Simulation summary

| Formula | Space group | Functional | Size of the Sc NMR quadrupolar coupling CQ [MHz] | Highest nuclear quadrupole resonance frequency of scandium [MHz] |
|---|---|---|---|---|
| LaScPd4 | Cmcm, orthorhombic | r2SCAN | 3.03 | 0.582 |